First-principles data

## GaSTi2 (R3m, no. 160)
SevenNet-l3i5 (machine-learned potential) results
E_f: -0.92 eV per atom

## ordered Hf0.5Zr1.5GeN (P3m1, no. 156)
MACE-MPA-0 (machine-learned potential) results
compression modulus: 162 GPa

## AuGeSb (P3m1)
HSE06 results
compression modulus: 80 GPa

## Ga2ZnZr (P4/mmm, no. 123)
HSE06 results
average DOS within approximately ±0.2 eV of the Fermi level: 0.227 states/eV per atom
mean Fermi velocity ⟨v_F⟩: 9.225 10⁵ m/s
Hill shear modulus: 73.46 GPa
E_VRH: 180.0 GPa
C11: 202.3 GPa
C12: 55.83 GPa

## AlIn2PSb2 (Cm, no. 8)
PET-OMat-S (machine-learned potential) results
remark: without LO-TO splitting
highest Γ-point phonon frequency: 392 cm^-1

## W2C (I4/mcm)
HSE06 results
computed VBM–CBM gap: 0.00 eV
experiment: W2C (orthorhombic, Pbcn): band gap 0 eV (metallic, no gap)

## SrCuGe (I41md)
r2SCAN results
atomic volume: 22.9 Å^3/atom

## ordered HgBeS0.5Se1.5 (P3m1, no. 156), on the lattice of Cd2Be2SSe3
HSE06 results
computed smallest valence-to-conduction band gap at the same k-point: 1.015 eV